Within PBEsol on HSE06 geometries, Sb_{Zn} in ZnO (charge +2, spin 1/2, about C3v symmetry, nucleus: Zn with 4 O at 1.93 to 2.11 Å, 3.31 Å from the atom with the most spin, mean of 3 alike) (remark: this charge is never the stable one; the isotropic part lacks core polarization) is found to have a ⁶⁷Zn isotropic hyperfine interaction A_iso of -0.21 MHz and an axial hyperfine parameter b(⁶⁷Zn) (where A∥ = a + 2b) of 0.40 MHz.
Within PBEsol on HSE06 geometries, interstitial F next to interstitial F in InGaZnO4 [P2/m] (Ga and Zn ordered in rows, charge -1, spin 1/2, about Cs symmetry, nucleus: Zn with 6 O at 2.00 to 2.29 Å, 2.24 Å from the atom with the most spin) (remark: this charge is never the stable one; the isotropic part lacks core polarization) is found to have a ⁶⁷Zn isotropic hyperfine interaction A_iso of -18.4 MHz and an axial hyperfine parameter b(⁶⁷Zn) (where A∥ = a + 2b) of -3.28 MHz.